Formula  Symmetry  Method  Result
Bi4Cu4Se9  Pnma  r2SCAN  minimum copper–selenium bond distance d_min 2.37 Å; minimum bismuth–selenium bond distance d_min 2.70 Å
TaNbPdPt  P4mm  r2SCAN  colour parameter L* 79; CIELAB a* -2; CIELAB b* 1; C*ab 3
In2O9Sc4  #165  r2SCAN  elastic constant C11 314 GPa; elastic constant C12 159 GPa; elastic constant C13 121 GPa; elastic constant C33 255 GPa; elastic constant C44 80.6 GPa; elastic constant C14 8.9 GPa
Li2Mn5O16P4  #2  r2SCAN+U  electron occupation of the 3d subshell per manganese atom 5.2; manganese 3d band centre (filled states only, valence band top at zero) -2.16 eV; electron occupation of the 3p subshell per phosphorus atom 1.1; phosphorus 3p band centre (filled states only, valence band top at zero) -6.17 eV; electron occupation of the 2p subshell per oxygen atom 5.1; oxygen 2p band centre (filled states only, valence band top at zero) -3.96 eV
Am2PbS8Si2  #9  r2SCAN  ⟨V_Bader⟩(Pb) 25.4 Å³; ⟨V_Bader⟩(Am) 20.7 Å³; ⟨V_Bader⟩(Si) 5.4 Å³; ⟨V_Bader⟩(S) 29.1 Å³
Ba2Ga5Zn3  #115  r2SCAN  barium 5d density of states at the Fermi energy per eV per barium atom 0.57; zinc 3d density of states at the Fermi energy per eV per zinc atom 0.010; gallium 4s density of states at the Fermi energy per eV per gallium atom 0.048; gallium 4p density of states at the Fermi energy per eV per gallium atom 0.34
FeHf2P  #11  r2SCAN  EFG tensor eigenvalue Vzz for Fe 5.99 ×10²¹ V/m²; iron electric field gradient (EFG) asymmetry parameter 0.70; EFG tensor eigenvalue Vzz for P -1.09 ×10²¹ V/m²; phosphorus electric field gradient (EFG) asymmetry parameter 0.75
Ir4NiW3  #139  r2SCAN  tungsten 5d density of states at the Fermi energy per eV per tungsten atom 0.55; nickel 3d density of states at the Fermi energy per eV per nickel atom 0.75; iridium 5d density of states at the Fermi energy per eV per iridium atom 0.37
RhPd3Cu12  P4/mmm  r2SCAN  plasma frequency ωp 5.60 eV; rms electron group velocity at EF 5.76 ×10⁵ m/s; electrical resistivity times electron MFP 9.95 ×10⁻¹⁶ Ω m²; smallest principal plasma frequency 5.47 eV; maximum plasma energy ħω_p 5.67 eV; ρλ along the most favorable axis 9.84 ×10⁻¹⁶ Ω m²
Ge2Pd2Th  #139  r2SCAN  absorptive part of the interband relative permittivity at 3 eV 9.0; absorptive part of the interband relative permittivity at 5 eV 11
BaCl3Li  #221  HSE06  computed E_gap 5.56 eV
AgBiCl4  #15  r2SCAN+rVV10  hole effective mass mh* at 7° from [100] 6.3 m0; effective mass of holes in the b direction 15 m0; hole effective mass at 7° from the normal to the ab plane 16 m0